DFT results

Within ωB97M-V//ωB97X-D3(BJ), gaseous SiCl3I (name: trichloroiodosilane) is found to have an I 5p AO contribution to the ionized MO (vertical ionization) of 90 %, a Cl 3p AO contribution to the ionized MO (vertical ionization) of 9 % and a r_rms (ionized orbital, vertical ionization) of 1.7 angstrom. Within ωB97M-V//ωB97X-D3(BJ), gaseous CFClI2 (name: chlorofluorodiiodomethane) is found to have an I 5p AO contribution to the ionized MO (vertical ionization) of 99 % and a r_rms (ionized orbital, vertical ionization) of 2.3 angstrom. Within ωB97M-V//ωB97X-D3(BJ), gaseous SnHI3 (name: hydridotriiodotin) is found to have an I 5p AO contribution to the ionized MO (vertical ionization) of 99 % and a r_rms (ionized orbital, vertical ionization) of 2.2 angstrom. Within ωB97M-V//ωB97X-D3(BJ), gaseous ZnHI (name: hydridoiodozinc) is found to have an I 5p AO contribution to the ionized MO (vertical ionization) of 98 % and a r_rms (ionized orbital, vertical ionization) of 1.5 angstrom. gaseous SiBrI2 (name: bromodiiodosilyl radical) was studied in ωB97M-V//ωB97X-D3(BJ), where its I 5p AO contribution to the ionized MO (vertical ionization) equals 35 %, its Si 3p AO contribution to the ionized MO (vertical ionization) equals 30 %, its Si 3s AO contribution to the ionized MO (vertical ionization) equals 19 %, its Br 4p AO contribution to the ionized MO (vertical ionization) equals 12 % and its r_rms (ionized orbital, vertical ionization) equals 2.2 angstrom. gaseous ZnBrI (name: bromoiodozinc) was studied in ωB97M-V//ωB97X-D3(BJ), where its I 5p AO contribution to the ionized MO (vertical ionization) equals 96 % and its r_rms (ionized orbital, vertical ionization) equals 1.7 angstrom. gaseous SiFI2 (name: fluorodiiodosilyl radical) was studied in ωB97M-V//ωB97X-D3(BJ), where its I 5p AO contribution to the ionized MO (vertical ionization) equals 40 %, its Si 3p AO contribution to the ionized MO (vertical ionization) equals 29 %, its Si 3s AO contribution to the ionized MO (vertical ionization) equals 22 %, its F 2p AO contribution to the ionized MO (vertical ionization) equals 5 %, its proportion of the orbital losing an electron on vertical ionization that is not described by the free atoms' occupied shells equals 4 % and its r_rms (ionized orbital, vertical ionization) equals 2.2 angstrom. Within ωB97M-V//ωB97X-D3(BJ), gaseous SnHI (name: hydridoiodotin) is found to have an I 5p AO contribution to the ionized MO (vertical ionization) of 44 %, a Sn 5p AO contribution to the ionized MO (vertical ionization) of 26 %, a Sn 5s AO contribution to the ionized MO (vertical ionization) of 15 %, a H 1s AO contribution to the ionized MO (vertical ionization) of 14 % and a r_rms (ionized orbital, vertical ionization) of 2.2 angstrom. Within ωB97M-V//ωB97X-D3(BJ), gaseous GeF2I2 (name: difluorodiiodogermane) is found to have an I 5p AO contribution to the ionized MO (vertical ionization) of 99 % and a r_rms (ionized orbital, vertical ionization) of 2.5 angstrom.